We ran PBEsol+DMFT at 600 K with a fixed double counting, paramagnetic on Y3Fe4Ni2Ge6 (space group I4/mmm, no. 139) (double counting: fixed, bands: pbesol, kelvin: 600) and found that its DMFT bandgap Eg in the PM phase is 0.0 eV, its DMFT mass enhancement is 1.67, its DMFT electronic specific heat coefficient per formula unit is 57.9 mJ/(mol K²), its DMFT long-time local moment along one axis in the paramagnetic state, maximum over sites is 0.71 Bohr magnetons and its maximum root-mean-square z component of the instantaneous local moment in DMFT is 1.87 Bohr magnetons.